Calculated properties

Al2ScP3(11-20) surface (P-6m2), t_film = 3.6 Å
functional: PET-MAD-S 1.6 (machine-learned potential)
surface energy σ: 0.58 J m-2

ZrWSi2(010) surface (Pmc21), t_film = 15.0 Å
functional: DFT (PBE)
surface energy σ: 1.94 J m-2